| crystal | case | method | remark | result |
|---|---|---|---|---|
| zinc-blende indium monophosphide | phosphorus–phosphorus complex (P_In–P_In), charge 0, atom: P with 3 In at 2.52 to 2.53 Å, 2.2 Å from the defect | r²SCAN | - | ground-state partial charge on phosphorus from Bader analysis -0.72 e; Δq_Bader(P) relative to the pristine bulk 0.10 e |
| cubic gallium monophosphide | cadmium–silicon complex (Cd_Ga–Si_Ga), net charge 0 e | r²SCAN | - | Bader charge on a single P atom at 1.4 Å from the defect centre -1.08 e; P Bader charge averaged over 2 atoms located 3.0 Å from the center of the defect -1.03 e; P Bader charge averaged over 2 atoms located 3.2 Å from the center of the defect -0.80 e; Ga Bader charge averaged over 2 atoms located 3.3 Å from the center of the defect 0.80 e; Ga Bader charge averaged over 2 atoms located 3.4 Å from the center of the defect 0.80 e; Bader charge on a single P atom at 4.0 Å from the defect centre -1.04 e |
| P_Hf substitutional defect in amorphous Hf41Si11N48 | averaged over sites | r²SCAN | a learned potential made the glass | QTAIM charge of P 0.37 e; V_B(P) 16.9 Å3; magnetic moment of P 0 μB; d_min(P–X), X = any neighbouring atom 1.84 Å |